Calculated properties

Within r²SCAN+rVV10, lone iron atom on a free-standing one-layer h-BN membrane with a 21.8° pentagon/heptagon tilt grain boundary of the B-B bonded type (where it lands from below) is found to have a Bader charge of Fe of 0.31 e, a Hirshfeld magnetic moment of Fe of 3.94 μ_B, a total magnetisation of 4 μ_B, a distance of closest approach between Fe and B atoms of 2.31 Å and a distance of closest approach between Fe and N atoms of 2.33 Å.
Within r²SCAN, Fe replacing Zn at the coherent twin interface with (111) twin plane in ZnTe (F-43m, No. 216) (a rotation twin, charge +1) is found to have a Bader charge of Fe at the site nearest the fault plane of 0.84 e, a shortest interatomic distance from Fe at the site adjacent to the fault plane (closest site) of 2.62 Å, a Bader charge of Fe far from the fault of 0.84 e and a distance between Fe and its closest neighboring atom, far from the fault of 2.618 Å.
Within r²SCAN+rVV10, isolated Fe atom on a suspended pristine 1H-MoS₂ monolayer (where it lands) is found to have a Bader charge of Fe of 0.72 e, a Hirshfeld magnetic moment of Fe of 2.40 μ_B, a total magnetisation of 2 μ_B, a distance of closest approach between Fe and S atoms of 2.15 Å and a distance of closest approach between Fe and Mo atoms of 2.52 Å.
Fe migration by the vacancy mechanism in Al3Sc (Pm-3m) (on Al's site, paired with a vacancy of Al) was studied in r²SCAN, where its net Bader charge of the Fe atom in the transition state equals -0.86 e, its magnetic moment of Fe at the transition state equals 2.94 μ_B, its saddle-point relaxation volume equals 0.0 Å³, its d_min(Fe-Al) at the TS equals 2.45 Å and its d_min(Fe-Sc) at the TS equals 2.78 Å.
Within rev-vdW-DF2, one Fe atom on free-standing monolayer 1H-TaS2 with O in place of one S of the upper face (where it lands from below) is found to have a Bader charge of Fe of 0.59 e, a Hirshfeld magnetic moment of Fe of 2.72 μ_B, a total magnetisation of 4.33 μ_B, a distance of closest approach between Fe and S atoms of 2.15 Å and a distance of closest approach between Fe and Ta atoms of 2.78 Å.
Fe on Si's site in NiSi (Pnma) was studied in r²SCAN, where its Bader charge on Fe equals 0.57 e, its magnetic moment on the Fe atom equals 3.18 μ_B, its defect relaxation volume equals 0.8 Å³, its shortest iron-nickel distance equals 2.40 Å and its shortest iron-silicon distance equals 2.61 Å.
Fe on Ga's site at the extrinsic stacking fault on (111) in GaAs (F-43m) (charge 0) was studied in r²SCAN (VASP), where its Bader charge of Fe at the site nearest the fault plane equals 0.8 e, its distance from Fe on the site closest to the fault plane to its nearest As neighbor equals 2.426 Å, its off-center displacement of Fe at the site closest to the fault plane equals 0.01 Å, its Bader charge of Fe far from the fault equals 0.8 e, its shortest Fe–As bond length far from the fault equals 2.426 Å and its off-center displacement of Fe far from the fault equals 0.01 Å.
Within r²SCAN, Fe on Mo's site at the top of the slip by 1/2[11-1] on (112) in Mo (Im-3m) is found to have a Bader charge of Fe at the site nearest the fault plane of -0.11 e, a shortest interatomic distance from Fe at the site adjacent to the fault plane (closest site) of 2.629 Å, a Bader charge of Fe far from the fault of 0.00 e, a distance between Fe and its closest neighboring atom, far from the fault of 2.722 Å and a relaxation volume far from the fault of -2.8 Å³.